{"compound": "B1 niobium monocarbide", "method": "GGA-PBE", "density of states within about 0.2 eV of the Fermi level [states/eV per atom]": 0.372, "mean Fermi velocity [10⁵ m/s]": 8.016, "Young's modulus (Hill average) [GPa]": 510.5, "elastic constant C12 [GPa]": 120.0, "elastic constant C44 [GPa]": 175.5, "experiment": "Young's modulus = 580 GPa, C12 = 200 GPa (rock salt, single crystal), C44 = 150 GPa (rock salt, single crystal)"}
{"compound": "SnCu₃CoP₁₀", "space_group": "R3m, no. 160", "method": "GGA-PBE", "formation energy [eV per atom]": -0.1}
{"compound": "SnMo₂HfO₈", "space_group": "P-4m2, no. 115", "method": "GGA-PBE", "volume [Å³ per atom]": 11}
{"compound": "Ge₂BiSbSe₅", "space_group": "R3m, no. 160", "system": "+0.5% biaxial strain in the (0001) plane", "method": "rev-vdW-DF2", "volume [Å³ per atom]": 26}
{"compound": "ordered GaP₀.₂Sb₀.₈", "space_group": "R3m, no. 160", "method": "PET-OMAD-S (machine-learned potential)", "remark": "without LO-TO splitting", "highest zone-center phonon frequency [cm⁻¹]": 335}
{"compound": "Sc2GaN3", "space_group": "Immm", "method": "RPBE", "hole mass (harmonic mean over directions) [m_e]": 0.434}
{"compound": "PbGeSiO6", "space_group": "P2", "method": "AM05", "computed smallest direct gap [eV]": 1.595}
{"compound": "ZnBi2O6", "space_group": "Pmn21", "system": "-2.4% uniaxial strain along [010]", "method": "GGA-PBE", "volume [Å³ per atom]": 14}